Calculated properties

At the r²SCAN level, CoIrZnGa (F-43m) shows an atomic volume of 12.7 Å³/atom. According to PBE, the (112) surface of Ga₂Th (P4/nmm, No. 129) has a γ_surf of 0.98 J/m2.